Calculated properties

| crystal | space group | case | method | remark | result |
|---|---|---|---|---|---|
| B7N3P3As | Imm2 | +2.4% uniaxial strain along [001] | M06 | - | calculated band gap 2.29 eV |
| Ta2MoO8 | Cmm2 | +2.25% shear strain between [010] and [001] | PBEsol | doubtful: the cells may differ in a second way, such as a distortion that only some of them made, so their differences needn't come from the stated change | electron effective mass 0.65 m_e |